| Compound | Space group | Theory | Volume [Å³ per atom] |
|---|---|---|---|
| Cd2Bi | P63/mmc | DFT (PBE) | 27 |